DFT results

| formula | case | theory | remark | Q_Bader of O (ground state) [e] | Bader charge on O in the core-hole state, including the charge of the hole [e] | adsorbate Bader electron gain in the core-hole state (overstates charge transfer) |
|---|---|---|---|---|---|---|
| SiO2(101) (α-cristobalite, single SiOH: 4.9 nm⁻²) | O atom (in Cl3GaHHfO2; bonded to H and Ga; accepting an H bond from O) of the adsorbed product of the step Ga-O-H* + HfCl4 → Ga-O-HfCl3* + HCl (earlier: GaMe3 binds at O-H and loses Me as CH4, then H2O replaces the grafted group's Me with OH, releasing CH4 (twice)), surface concentration Γ = 0.61 nm⁻² | r²SCAN on r²SCAN+rVV10 geometries | the product may have lower forms | -1.25 | -0.73 | 0.16 |
| amorphous Al2O3 surface at a coverage of 7.2 OH per nm² | O atom (bonded to S) of intact adsorbed MeSO3H, surface concentration Γ = 0.90 nm⁻² | r²SCAN on r²SCAN+rVV10 geometries | one small patch, and a learned potential made the glass; the surface is metastable, as it has a lower form; at best metastable, as a reacted form is lower | -1.31 | -0.72 | 0.10 |